SiOCH, modeled as methylated amorphous SiO$_2$ with 2.8 Si-CH$_3$ and 1.4 OH per nm², (ethylcyclopentadienyl)(pyrrolyl)ruthenium adsorbed, surface cell area 1.45 nm²
functional: transition-state theory on optB88-vdW//r2SCAN+rVV10
remark: not checked against measurements; one patch of a glass that a learned potential made; the slab may have a lower form
Arrhenius activation energy of molecular desorption (250 °C): 1.18 eV
log10 of the rate constant of molecular desorption in s⁻¹ (150 °C): 4.3
log10 of the rate constant of molecular desorption in s⁻¹ (250 °C): 7.0
log10 of the rate constant of molecular desorption in s⁻¹ (350 °C): 8.9
log10 of the rate constant of molecular desorption in s⁻¹ (450 °C): 10.1

gas-phase reaction Ge(iPr)Cl3 → GeHCl3 + propene
functional: CCSD(T)//PBE0-D3(BJ)
remark: not checked against measurements
reaction enthalpy at 298 K: 134.9 kJ/mol

Ir (space group Fm-3m, #225), pair of substitutional aluminum atoms on the Ir sublattice, cell with 108 lattice sites, actual separation 2.82 Å, nominal site separation 2.72 Å, 4 mutual host neighbours
functional: PBEsol on rescaled r2SCAN geometries
remark: the same calculation in r2SCAN missed its lab check on indium's pairs in Cu and Ag
binding energy (positive if they attract): -0.140 eV

Cu$_2$O(100) surface bearing 5.6 bridging OH groups per nm², representing the native oxide of copper, reaction O-H* + HfI4 → O-HfI3* + HI, lateral cell area 1.43 nm², under 10 Pa of gas
functional: transition-state theory on r2SCAN+rVV10
remark: this method missed its lab check on sticking probabilities; includes a rearrangement of the surface; with estimated vibrations
log10 of the net rate per site in s⁻¹, ignoring competing reactions (150 °C): 0.1
log10 of the net rate per site in s⁻¹, ignoring competing reactions (250 °C): 2.4
log10 of the net rate per site in s⁻¹, ignoring competing reactions (350 °C): 3.7
log10 of the net rate per site in s⁻¹, ignoring competing reactions (450 °C): 3.8

polar orthorhombic HfO$_2$ (space group Pca2$_1$, #29), Si replacing Hf, charge -1, spin 1/2, about C1 symmetry, nucleus: Si with 3 O at 1.68 to 1.71 Å, part of the defect and with the most spin
functional: HSE06
remark: the electron may be partly the host's own; the isotropic part lacks core polarization
isotropic ²⁹Si hyperfine coupling a: -1781 MHz
axial ²⁹Si hyperfine coupling b (A∥ = a + 2b): -58.2 MHz

Pt$_3$Si (space group Pnma, #62), crystal structure from r2SCAN, cell edges c, a, b in order of increasing length
functional: LAK
product ρλ of resistivity and mean free path (constant mean free path, along a): 34.4 ×10⁻¹⁶ Ω m²
product ρλ of resistivity and mean free path (constant mean free path, along b): 23.5 ×10⁻¹⁶ Ω m²
product ρλ of resistivity and mean free path (constant mean free path, along c): 29.3 ×10⁻¹⁶ Ω m²
product ρλ of resistivity and mean free path (constant mean free path, from the conductivity's mean over directions): 28.3 ×10⁻¹⁶ Ω m²

reaction NH3* → NH2* + H* on Ru(0001) precovered with 2.9 tmm per nm², 1.02 nm² cell, tmm: trimethylenemethane
functional: harmonic transition-state theory on optB88-vdW//rev-vdW-DF2
remark: the same calculation in rev-vdW-DF2 missed its lab check on clean surfaces' barriers
log10 of the forward rate constant in s⁻¹ (200 °C): 4.1
log10 of the forward rate constant in s⁻¹ (300 °C): 5.7
log10 of the forward rate constant in s⁻¹ (400 °C): 6.9
log10 of the backward rate constant in s⁻¹ (300 °C, per site at unit coverages): 1.2
log10 of the reaction probability per collision from the gas (300 °C, if the layer doesn't block it): -9.5

free-standing (100)-cut membrane of rutile-structured GeO$_2$ (P42/mnm) comprising 8 cationic layers, pristine surface
functional: r2SCAN+rVV10
remark: not checked against measurements
surface stress along the cell's 2.88 Å edge (positive if tensile): 5.73 N/m
surface stress perpendicular to the cell's 2.88 Å edge (positive if tensile): -1.09 N/m
magnitude of the shear surface stress along the cell's 2.88 Å edge: 0.00 N/m

CH$_3$CHNC(CH$_3$)NC(CH$_2$)CH$_3$ on Ni-terminated δ-Ni$_2$Si(100), axes b < a < c
functional: optB88-vdW//rev-vdW-DF2
remark: the same calculation in rev-vdW-DF2 missed its lab check on binding energies
harmonic free energy of adsorption at 10 Pa (200 °C): -1.39 eV
harmonic free energy of adsorption at 10 Pa (300 °C): -1.05 eV
harmonic free energy of adsorption at 10 Pa (400 °C): -0.70 eV

gaseous Mo(NMe2)4⁻, doublet, anion of: tetrakis(dimethylamido)molybdenum
functional: ωB97M-V//ωB97X-D3(BJ)
remark: the ion is at best metastable
electronic energy of the quartet relative to the doublet: 0.23 eV

the aqueous cleavage of the Si-N bond of Si(NHSiH3)F2-NHSiH3 (a cluster model of silicon nitride) by OH⁻, 3 further explicit waters, etchant at 1 mol/L, associative path
functional: ωB97M-V/C-PCM//B3LYP-D4
remark: this method missed its lab check; in ωB97M-V/SMD it lies below a neighboring minimum, so is no barrier from that side
Gibbs energy of the third transition state relative to the separated reactants (Si-N breaks and H transfer, 25 °C): -1.8 kJ/mol

Si(111), with one Cl on each top Si atom, after replacing 5.2 Cl per nm² by F, 1.15 nm² cell
functional: rev-vdW-DF2//r2SCAN+rVV10
remark: r2SCAN+rVV10 missed its lab check on level shifts
shift of the vacuum level from the unmodified surface (against the potential deep in the slab): 0.47 eV